When monoclinic Li₄Cl₃Br (C2/m) ((010)-plane biaxial strain: +1.2%) is calculated with DFT (PBEsol) (remark: doubtful), the hole mass (harmonic mean over directions) is 0.990 m_e.
We ran rVV10+U on Pb2ZrTiO6 (Pmm2) (remark: doubtful) and found that its hole mass (harmonic mean over directions) is 0.552 m_e.
When rhombohedral AlInSb₂ (R3m) (uniaxial strain ∥ [0001]: -3%) is calculated with DFT (PBE), the hole mass (harmonic mean over directions) is 0.274 m_e, the energy relative to the unstrained cell is 7.192 meV/atom and the uniaxial stress, positive in tension is -2.251 GPa.
We ran DFT (PBEsol) on rhombohedral Hf₃Ge₃N₈ (R3) and found that its hole mass (harmonic mean over directions) is 1.292 m_e.